* Bi-for-Nb substitution in amorphous NbN, mean over sites: PBEsol on r2SCAN geometries (remark: not checked against measurements; a learned potential made the glass) substitutional energy with respect to bulk bismuth and bulk niobium 4.78 eV
* Au at the bcc Mo Σ5 (210)[001] symmetric tilt GB, substituting for Mo 0.3 Å from the boundary plane, one solute atom per 0.89 nm²: r²SCAN (remark: this method missed its lab check) E_seg relative to a substitutional site in bulk Mo (negative if bound) -0.89 eV
* a-InGaO (In:Ga = 1:1), Ga atom (bonded to 5 O; 2.47 Å from the defect) at interstitial H (charge +1; as a hydroxyl; nearest metals Ga at 2.4 Å, Ga at 2.5 Å, In at 2.6 Å, In at 2.6 Å and In at 2.7 Å): r²SCAN (remark: not checked against measurements; a learned potential made the glass; without the cell's charged background, about 0.2 eV higher per unit of positive charge; with the core hole its sign may differ) Ga 1s binding energy shift in the initial-state approximation, relative to the Ga mean in the pristine film -0.28 eV, change in the atom's initial-state Ga 1s binding energy on introducing the defect 0.13 eV
* a-InGaO (In:Ga = 3:1), O atom (bonded to 3 In; 3.45 Å from the defect) at interstitial H (charge -1; as a hydroxyl; nearest metals Ga at 2.3 Å, Ga at 2.4 Å, In at 2.8 Å, In at 3.0 Å and In at 3.1 Å): HSE06 on r2SCAN geometries (remark: such values missed their lab check; a learned potential made the glass; it may ionize in a larger cell; metals trap two of the electrons, and in HSE06 such forms are almost never as stable as charge +1) ¹⁷O quadrupolar coupling constant C_Q 5.37 MHz
* orthorhombic PbZrO3, Cu_i: r²SCAN (remark: this charge state isn't settled) Q_Bader(Cu), q = -3 -0.17 e, Q_Bader(Cu), q = -5 -0.12 e
* intermediate in the aqueous cleavage of the Zn-O bond of Zn(OH)(H2O)2-OGa(OH)2(H2O) (a cluster model of an oxide of In, Ga, Zn or Sn, such as IGZO or ITO) by HF, 3 further explicit waters, etchant at 1 mol/L, a path on which the metal first binds the new group; at this point: with the bond whole and a new group other than water on the metal: B3LYP-D4/C-PCM angle of the new bond relative to the bond to the leaving group 94 deg
* SiO2/4H-SiC stack with (0001) and (000-1) interfaces, C atom (bonded to 3 Si at 1.85 to 1.86 Å; 2.3 Å from the defect's centre; 3.9 Å into the 4H-SiC from the interface at the Si face (0001) of 4H-SiC) at a Si vacancy with added 2 H (charge 0; 3.0 Å into the 4H-SiC from the interface at the Si face (0001) of 4H-SiC) in a stack: HSE (remark: one small model of the interface) IAO atomic charge of carbon in the electronic ground state -0.84 e
* adsorbed HCOO on Ir(111) with preadsorbed Cl at 7.8 atoms/nm², 1.03 nm² cell: r2SCAN+rVV10//rev-vdW-DF2 (remark: the same calculation in rev-vdW-DF2 missed its lab check on clean surfaces; the search may have missed a lower arrangement of the layer) formation energy (gas-phase references: H2O, CH4, H2) 2.12 eV, change in adsorbate binding energy from the clean surface (positive = weakened, negative = strengthened) 0.99 eV
* bare monoclinic ZrO2(-111), ordered monolayer of the thiol C11H25NS (R-SH → RS* + H*, R = 11-aminoundecyl, H* on a surface anion), 4.51 molecules per nm², 2 per cell: rev-vdW-DF2 (remark: this kind of calculation missed its lab check; protons moved, so the layer isn't quite the equation's product) coating thickness t (highest atom of the surface before coating to highest atom of the monolayer, H ignored) 13.0 Å
* a-InGaZnO (In:Ga:Zn = 3:2:1), O atom (bonded to 1 In, 1 Ga and 1 Zn; 3.86 Å from the defect) at interstitial H (charge -1; as a hydroxyl; nearest metals Ga at 2.3 Å, Ga at 2.6 Å, Zn at 2.6 Å, Ga at 2.7 Å and In at 2.9 Å): LAK on r2SCAN geometries (remark: such values missed their lab check; a learned potential made the glass; it may ionize in a larger cell; metals trap two of the electrons, and in HSE06 such forms are almost never as stable as charge +1) ¹⁷O quadrupolar coupling constant C_Q 5.18 MHz
* O vacancy–NH complex near the amorphous SiO2/amorphous InGaZnO4 interface (model 2), 0.5 Å into the amorphous InGaZnO4 from interface 1: HISS (remark: one site in one model; one charge is only metastable; the glass itself may hold the carrier; the passivant doesn't stay bonded at the defect; includes a wider rearrangement of the stack; an unsure charge correction; the same calculation in HSE06 missed its lab check) +5/+4 CTL referenced to the VBM of amorphous InGaZnO4 4.53 eV
* 4H-SiC [P63mc], Pd_Si, 4H polytype, charge -2, spin 1, on the hexagonal site of Si, about C3v symmetry, nucleus: C with 3 Si at 1.80 Å and 1 Pd at 2.14 Å, 2.14 Å from the atom with the most spin: HSE (remark: the ground state is unsure) isotropic HFCC for ¹³C -3.98 MHz, dipolar part of the ¹³C hyperfine interaction, (A∥ − A_iso)/2 -0.44 MHz, net spin within the atom's Voronoi cell 0.030 electrons, s-orbital spin population in the atom's PAW sphere -0.001 electrons, local p-channel spin population (PAW-sphere projection) 0.006 electrons
* amorphous In-Ga-Zn oxide (In:Ga:Zn = 2:3:1), O atom (bonded to 2 In and 1 Ga at 1.80 to 2.14 Å), defect-free, quenched sample 6: LAK on r2SCAN geometries (remark: such values missed their lab check; a learned potential made the glass) ¹⁷O quadrupolar coupling constant C_Q 4.55 MHz
* amorphous In-Ga-Zn oxide (In:Ga:Zn = 2:1:1), O atom (bonded to 4 In; 2.86 Å from the defect) at an O vacancy holding two H (charge 0; as two H on metals; the missing O was bonded to 1 In, 2 Ga and 1 Zn; nearest metals Ga at 1.7 Å, Zn at 1.8 Å, In at 2.2 Å, Ga at 3.1 Å and In at 3.7 Å): LAK on r2SCAN geometries (remark: such values missed their lab check; a learned potential made the glass) ¹⁷O quadrupolar coupling constant C_Q -3.12 MHz
* GeSe2 glass, one HF molecule, at one cell's bottleneck, in a ring of 10 Ge and 10 Se atoms, centred 2.55 Å from the nearest atom of the undisturbed glass, closest contact H to Se 2.11 Å: r2SCAN on r2SCAN+rVV10 geometries (remark: not checked against measurements; a learned potential made the glass) energy barrier for permeation from the gas phase to the highest saddle point on the most favourable path through the glass 0.12 eV, diffusion activation energy E_D (maximum along the most favourable pathway through the glass, measured from the most stable site) 0.44 eV
* Ge-H cleavage, GeH2(SiH3)-H cluster for SiGe, F⁻ with NH4⁺, aqueous, 3 further explicit waters, etchant at 1 mol/L, its parts already together, direct path with no adduct: ωB97M-V/C-PCM//B3LYP-D4 (remark: this method missed its lab check; the change with temperature is unreliable; ωB97M-V's barriers for Ge and SiGe are far above those from measured etch rates) log10(k_Eyring/s⁻¹) per bond at 80 °C with 1 mol/L pre-associated etchant -10.1